Computed values

When glassy In23Zn21.2O55.8 is calculated with r2SCAN+rVV10 (remark: a learned potential made the glass; this method failed its lab check; its conductivities tend to be low), the Allen–Feldman (AF) thermal conductivity at room temperature is 0.793 W/(m K) and the thermal diffusivity D at room temperature is 0.304 mm²/s.